Simulation summary

## orthorhombic Ca4MgS5 in Immm
r²SCAN results
linear pressure coefficient of E_g: -36.2 meV/GPa
computed ∂E_g/∂(ln V): 2.32 eV
computed direct-gap volume deformation potential a_V: 1.91 eV
bulk modulus of elasticity: 64.0 GPa